DFT results

[MS2] Na2GaAlO4 in P-3m1 (remark: doubtful: it includes the strain energy of another functional's geometry): E_f = -1.90 eV/atom
[GW (G0W0 from PBE)] ZnSiN2 in P3m1: theoretical E_gap = 1.96 eV
[WC] Ni2SeS in R3m, 1 + 1 superlattice (remark: doubtful: it includes the strain energy of another functional's geometry): E_f = -0.39 eV/atom
[PBE+D3(BJ)] Hf2N2IBr, sheet, two layers, parallel, I over Hf: bilayer binding energy = 0.329 J m⁻²